DFT results

Compound & Symmetry & Functional & E_f [eV atom⁻¹] \\
\hline
ScLuLa2O6 & P-6m2 & r2SCAN meta-GGA & -3.74 \\